First-principles data

When LaYO$_{2}$Te (P4/nmm, tetragonal) is calculated with r²SCAN+rVV10, the total magnetic moment per atom is 0.00 μB/atom.